Calculated properties

We ran PBEsol on NiRuGe in P6_3/mmc and found that its formation energy from the elements is -0.12 eV per atom. When MnSe2O6 in P2_1/c is calculated with PBE+U, the formation energy from the elements is -1.43 eV per atom. We ran PBE+U on Mn3Ni2O7 in Cmcm and found that its formation energy from the elements is -1.45 eV per atom. We ran r2SCAN on InGaO3 in Cm (remark: doubtful: it includes the strain energy of another functional's geometry) and found that its formation energy from the elements is -1.88 eV per atom. When Hg3STe2 in P-3m1 is calculated with optB88-vdW (remark: doubtful: it includes the strain energy of another functional's geometry), the formation energy from the elements is 0.01 eV per atom. We ran vdW-DF-C09 on TaSbO5 in Pm and found that its formation energy from the elements is -2.01 eV per atom. When ordered MnP0.5As0.5 in P-6m2 is calculated with PBEsol, the formation energy from the elements is -0.35 eV per atom. We ran PBE+D3(BJ) on Al2SeS in P3m1 and found that its formation energy from the elements is -0.78 eV per atom. When CdHgBe2S4 in P3m1 is calculated with PET-OMat-S (machine-learned potential), the formation energy from the elements is -0.58 eV per atom. When Ga2CuPt in P4/mmm is calculated with PBE, the formation energy from the elements is -0.27 eV per atom. When IrCoAl2 in P21 is calculated with LDA (remark: doubtful: it includes the strain energy of another functional's geometry), the formation energy from the elements is -0.64 eV per atom. When PdPt2V in P2_1/m is calculated with PBE, the formation energy from the elements is -0.41 eV per atom.